Computed values

When Tl$_{2}$IBr in P4/mmm is calculated with r2SCAN+rVV10, the cell volume per atom is 39 A^3/atom.

We ran r2SCAN+rVV10 on C$_{11}$H$_{8}$Cl$_{2}$CuN$_{2}$O in P$\bar{1}$ and found that its cell volume per atom is 11 A^3/atom.